Calculated properties

At the r²SCAN+rVV10//rev-vdW-DF2 level, the reaction Mo((CH3)3CN)2Cl2(g) + 8 O2(g) → Mo(s) + 8 CO(g) + N2(g) + 2 HCl(g) + 8 H2O(g) (remark: this method missed its lab check, putting depositions too far uphill) shows a reaction energy (electronic) of -19.41 eV, a ΔG at 200 °C with each gas at 1 bar of -27.38 eV, a ΔG at 300 °C with each gas at 1 bar of -28.90 eV and a ΔG at 400 °C with each gas at 1 bar of -30.41 eV.